Calculated properties

1. SiC (silicon carbide) (P6$_3$mc), 4H, equibiaxial tensile strain in the (11$\bar{2}$0) plane, out-of-plane stress relaxed: RPBE (remark: not checked against measurements) ideal biaxial strength (first peak of the true stress) 41.0 GPa, engineering biaxial strain at the peak stress 16 %
2. WSi$_2$ (tungsten disilicide) (I4/mmm), C11b phase, (001) equibiaxial tensile strain, relaxed along the plane normal: r2SCAN (remark: not checked against measurements; in r2SCAN an instability sets in before the peak) ideal biaxial strength (first peak of the true stress) 38.6 GPa, engineering biaxial strain at the peak stress 16 %, ratio of the ideal strength to the biaxial modulus 0.072
3. Ga$_2$O$_3$ (gallium oxide) (C2/m), β-Ga2O3-type structure, b < c < a, β = 104°, equibiaxial tensile strain in the (010) plane, relaxed along the plane normal: r2SCAN (remark: not checked against measurements; in r2SCAN an instability sets in before the peak) ideal biaxial strength (first peak of the true stress) 23.0 GPa, engineering biaxial strain at the peak stress 9 %, ratio of the ideal strength to the biaxial modulus 0.062
4. SiO$_2$ (silica) (P3$_1$21), α-quartz phase, (0001) biaxial tension with equal in-plane strains, zero out-of-plane normal stress: PBEsol (remark: not checked against measurements; in r2SCAN an instability sets in before the peak; the crystal gives way abruptly) ideal biaxial strength (first peak of the true stress) 52.3 GPa, engineering biaxial strain at the peak stress 39 %
5. TiN (titanium nitride) (Fm$\bar{3}$m), isotropic in-plane tensile strain, (111) orientation, out-of-plane lattice spacing optimized: r2SCAN (remark: not checked against measurements; in r2SCAN an instability sets in before the peak) ideal biaxial strength (first peak of the true stress) 56.9 GPa, engineering biaxial strain at the peak stress 18 %, ratio of the ideal strength to the biaxial modulus 0.094
6. InP (F-43m), in biaxial tension in (110), equal strains in the plane, free along its normal: RPBE (remark: not checked against measurements) ideal biaxial strength (first peak of the true stress) 9.00 GPa, engineering biaxial strain at the peak stress 16 %
7. NiAl (Pm-3m), in biaxial tension in (111), equal strains in the plane, free along its normal: r2SCAN (remark: not checked against measurements; in r2SCAN an instability sets in before the peak) ideal biaxial strength (first peak of the true stress) 31.1 GPa, engineering biaxial strain at the peak stress 18 %, ratio of the ideal strength to the biaxial modulus 0.078